{"compound": "Cd2HfSnO6", "space_group": "R3, No. 146", "system": "In(Sn) defect, on 1 of 4 sublattice sites", "method": "r2SCAN", "substitution energy [eV]": 2.49}
{"compound": "Au5Ga2Sn2", "space_group": "P-1, No. 2", "method": "HSE06", "density of states within about 0.4 eV of the Fermi level [states/eV per atom]": 0.282}